First-principles data

Q: What does B3LYP give for CaMnO3 [Cmcm, No. 63]?
A: The total magnetic moment per atom is 0.60 μ_B/atom.

Task: estimate the r2SCAN+D3(BJ) result for TiNBr [R-3m, No. 166] ((0001) biaxial strain, ε = +1.5%).
Answer: theoretical smallest valence-to-conduction band gap at the same k-point 1.536 eV